DFT results

crystal; symmetry; case; method; remark; result
orthorhombic PbZrO3 (lead zirconate); #38; uniaxially strained by -2.4% along [100], zero transverse strain; DFT-PBE; -; CBM effective mass 0.35 m_e
tetragonal Pb4CCl4; #139; at the lattice parameters of Cd4CCl4; DFT-PBE; doubtful; electronic density of states near the Fermi level (within about 0.2 eV) 0.287 states/eV per atom
orthorhombic Si2N2O (disilicon dinitride oxide); #36; under uniaxial strain of -1% in the [100] direction; DFT-PBE; -; "longest Si bond length in the first coordination shell 1.740 angstrom; average lateral strain 0.223 %"
rhombohedral PbMgO3; #161; -; DFT-PBEsol; -; "C33 185.3 GPa; C44 68.38 GPa; Poisson's ratio (Voigt–Reuss–Hill average) 0.274; longitudinal sound velocity v_l (polycrystalline) 5.325 km/s; transverse elastic wave velocity in the polycrystal 2.973 km/s; θ_D from elastic constants 429.1 K"